DFT results

Q: What does GGA-PBEsol give for the band of the symmetric Mo-Cl stretch of Cl bonded to Mo (mixed with the motion of the slab's own bonds; skeletal bend at Mo bonded to three Cl and two O; one mode per cell) at the reacting site after the step O-MoCl4* + H2O → O-MoCl3(OH)* + HCl (earlier: MoCl5 binds at O-H and loses Cl as HCl) on hydroxyl-terminated α-Al2O3(0001) (15.3 μ-OH/nm²) (A_cell = 1.4 nm²) (remark: the product may have lower forms)?
A: The mean length of the bonds involved in the stretch is 2.325 Å.

Task: estimate the rev-vdW-DF2 result for the band of the O-H stretch of weakly hydrogen-bonded OH bonded to Si (one mode per cell) at the reacting site before the step Ta-O-H* + HfCl4 → Ta-O-HfCl3* + HCl (earlier: TaCl5 binds at O-H and loses Cl as HCl, then H2O replaces the grafted group's Cl with OH, releasing HCl (four times)) on α-cristobalite SiO2(101) surface with 4.9 single silanol groups per nm² (A_cell = 1.6 nm²).
Answer: mean length of the bonds involved in the stretch 0.981 Å

Q: What does r2SCAN+rVV10 give for the band of the Al-N stretch of NH2 bonded to Al and Hf (2 modes per cell) at the reacting site after the step N-H* + N-Hf(NH2)3* → (N)2Hf(NH2)2* + NH3 (earlier: HfCl4 binds at N-H and loses Cl as HCl, then NH3 replaces the grafted group's Cl with NH2, releasing HCl (three times)) on AlN(10-10), with one NH2 on each top Al and one H on each top N (0.9 nm² cell) (remark: the product may have lower forms)?
A: The mean length of the bonds involved in the stretch is 1.884 Å, the Cartesian spring constant between the bonded atoms along the internuclear axis is 10.8 eV/Å² and the fraction of the band's vibrational character from the assigned motion is 38 %.

Task: estimate the GGA-PBEsol result for the band of the antisymmetric Hf-O stretch of O bonded to three Hf (the highest in wavenumber of 3 such; one mode per cell) at the reacting site before the step O-H* + (O)2HfCl2* → (O)3HfCl* + HCl (earlier: HfCl4 binds at O-H and loses Cl as HCl, then the grafted group loses Cl as HCl to another O-H; one surface proton had also moved) on hydroxylated monoclinic HfO2(001), with 7.6 bridging OH per nm² (1.1 nm² cell).
Answer: mean length of the bonds involved in the stretch 1.994 Å

Task: estimate the GGA-PBEsol result for the band of the antisymmetric N-H stretch of weakly hydrogen-bonded NH2 bonded to Si (one mode per cell) at the reacting site after the step N-H* + Hf(NEtMe)4 → N-Hf(NEtMe)3* + HNEtMe on NH2/NH-terminated β-Si3N4(0001) (6.0 NH2 nm⁻², 6.0 NH nm⁻²) (A_cell = 1.5 nm²) (remark: the product may have lower forms).
Answer: mean length of the bonds involved in the stretch 1.022 Å

Task: estimate the r2SCAN+rVV10 result for the band of the antisymmetric Ti-O stretch of O bonded to three Ru and Ti (mixed with the Ru-O stretch of O bonded to three Ru and Ti; one mode per cell) at the reacting site after the step TiCl4 → TiCl3* + Cl* on Ru(0001) covered by a quarter monolayer of hcp-hollow O in a (2×2) structure (A_cell = 1.0 nm²) (remark: the product may have lower forms).
Answer: mean length of the bonds involved in the stretch 1.869 Å, Cartesian spring constant between the bonded atoms along the internuclear axis 10.1 eV/Å² and fraction of the band's vibrational character from the assigned motion 46 %

Task: estimate the r2SCAN+rVV10 result for the band of the C-O stretch of CO bonded to Mo (the lower in wavenumber of 2 such; 4 modes per cell) at the reacting site after the step Mo(CO)6 → Mo(CO)5* + CO* on bare Al(111) surface (A_cell = 1.1 nm²) (remark: the product may have lower forms).
Answer: mean length of the bonds involved in the stretch 1.150 Å and Cartesian spring constant between the bonded atoms along the internuclear axis 98.6 eV/Å²

Q: What does GGA-PBEsol give for the band of the O-H stretch of hydrogen-bonded OH bonded to Al, Ga and In (one mode per cell) at the reacting site after the step O-H* + O-AlMe2* → (O)2AlMe* + CH4 (earlier: AlMe3 monomer binds at O-H and loses Me as CH4) on amorphous InGaZnO4 with 6.9 OH per nm² (1.2 nm² cell) (remark: one small patch, and a learned potential made the glass; another conformer than in r2SCAN+rVV10; the product may have lower forms)?
A: The mean length of the bonds involved in the stretch is 1.014 Å.

Q: What does rev-vdW-DF2 give for the band of the Si-H stretch of SiH bonded to three Si (the higher in wavenumber of 2 such; 3 modes per cell) at the reacting site after the step GaCl3(g) → GaCl2* + Cl* (at two bonded surface atoms (bare Si and bare Si)) on Si(110) covered with hydrogen except at the reacting site (A_cell = 1.3 nm²) (remark: the product may have lower forms)?
A: The mean length of the bonds involved in the stretch is 1.502 Å.

Task: estimate the r2SCAN+rVV10 result for the band of the antisymmetric C-H stretch of CH3 bonded to Ga (2 modes per cell) at the reacting site after the step GaMe3 → GaMe2* + Me* on bare Mo(110) surface (A_cell = 1.1 nm²) (remark: the product may have lower forms).
Answer: mean length of the bonds involved in the stretch 1.092 Å and Cartesian spring constant between the bonded atoms along the internuclear axis 30.7 eV/Å²